DFT results

the titanium niobium germanide Ti$_{2}$Nb$_{3}$Ge$_{3}$ (space group Cmcm) was studied in r2SCAN, where its mean atomic volume equals 16.3 Å^3/atom. Nb$_{3}$TeCl$_{7}$ (space group P$\bar{3}$m1) was studied in HSE06, where its computed minimum direct band gap equals 1.57 eV, its bandgap calculated with spin–orbit coupling (SOC) equals 1.57 eV and its computed direct gap E$_{g}$,dir with spin-orbit coupling included equals 1.57 eV. the Nb-Ni-Au-Zn compound NbNiAuZn (space group P4mm) was studied in r2SCAN, where its modulus of the nickel nuclear quadrupole coupling e²Qq/h equals 1.51 MHz, its highest Ni NQR frequency equals 0.754 MHz, its V$_{zz}$(Zn) equals 0.07 ×10²¹ V/m², its η of the EFG at Zn equals 0.00, its modulus of the zinc nuclear quadrupole coupling e²Qq/h equals 0.200 MHz and its highest Zn NQR frequency equals 0.060 MHz. TaPt3Cu (space group C2/c) was studied in r2SCAN, where its formation energy equals -0.56 eV/atom. C13H11ClO4 (space group P-1) was studied in r2SCAN+rVV10 shifted to the HSE06 gap, where its energy at which direct absorption first reaches 1 per micrometre equals 3.52 eV, its computed offset of the absorption onset above the band gap equals 0.33 eV, its energy at which direct absorption first reaches 10 per micrometre equals 3.53 eV, its α$_{dir}$(589 nm) equals 0.00 per μm and its ideal solar conversion efficiency of a 0.5 micron thick PV cell without phonon-assisted absorption equals 1.0 %. Within r2SCAN+rVV10, the strontium gold arsenide Sr$_{2}$AuAs$_{2}$ (space group C2/m) is found to have an elastic constant C$_{44}$ of 37.5 GPa, an elastic constant C$_{55}$ of 41.7 GPa, an elastic constant C$_{66}$ of 19.5 GPa, an elastic constant C$_{15}$ of -14.4 GPa, an elastic constant C$_{25}$ of -8.1 GPa and an elastic constant C$_{35}$ of -1.8 GPa. Within HSE06, the potassium silver manganese chloride K$_{3}$AgMn$_{2}$Cl$_{9}$ (space group P$\bar{3}$m1) is found to have a computed single-spin-channel band gap of 5.21 eV. Within r2SCAN, the Ni-Pd-Pt-Al compound NiPdPtAl (space group I$\bar{4}$m2) is found to have a closest Ni–Pd contact distance of 2.60 Å, a closest Ni–Pt contact distance of 2.60 Å and a closest Pd–Al contact distance of 2.60 Å. Within r2SCAN, the Nb-Ir-Ga compound NbIrGa (space group P$\bar{6}$m2) is found to have a density of electronic states at ε$_{F}$ of 0.37 per eV per atom. Within r2SCAN+U, the potassium plutonium fluoride K$_{3}$PuF$_{6}$ (space group P2$_{1}$/c) is found to have a closest Pu–F contact distance of 2.27 Å and a closest K–F contact distance of 2.57 Å. Gd2O2(SO4) (space group C2/c) was studied in r2SCAN shifted to the HSE06 gap, where its refractive index along a* (λ = 589 nm) equals 1.82, its refractive index along the c axis at 589 nm equals 1.87 and its refractive index at 589 nm for light polarized along b equals 1.87. Ba$_{2}$ScCmO$_{6}$ (space group Fm$\bar{3}$m) was studied in r2SCAN, where its computed band gap E$_{g}$ of the nonmetallic spin channel equals 3.21 eV.